Task: estimate the hybrid DFT (HSE06) result for the complex formed by a sulfur substitutional and a silicon substitutional in cubic diamond (C) (charge -1, spin 1/2, about Cs symmetry, nucleus: C with 3 C at 1.45 to 1.53 Å and 1 S at 1.72 Å, 2.98 Å from the atom with the most spin, mean of 2 alike).
Answer: A<sub>iso</sub>(¹³C) 2.74 MHz, ¹³C anisotropic hyperfine parameter b (A∥ = a + 2b) 1.94 MHz, ∫(ρ↑ − ρ↓) dV over the atom's Voronoi cell 0.020 electrons, site-projected net spin of s character (PAW sphere) 0.001 electrons and p-projected spin magnetization within the atom's PAW sphere 0.007 electrons